amorphous InGaZnO4 of low density (5.53 g/cm³), In atom (bonded to 6 O; 3.98 Å from the defect) at an O vacancy (charge 0; the missing O was bonded to 3 In and 1 Ga; nearest metals In at 1.7 Å, Ga at 1.8 Å, In at 2.4 Å, In at 2.6 Å and Zn at 3.3 Å); LAK on r2SCAN geometries (remark: such values missed their lab check, which had only other elements; a learned potential made the glass); indium-115 quadrupolar coupling C_Q -154 MHz